- orthorhombic LiZn3GaO5 (Pna2_1, #33): HSE06 volume 11.5 Å³ per atom
- tetragonal Ni2Sn5 (I4/m, #87): r²SCAN volume 21.4 Å³ per atom
- Ti2InBi (P4/nmm), no spin: r²SCAN volume 23.9 Å³ per atom
- half-Heusler MgNiSb: HSE06 volume 18.2 Å³ per atom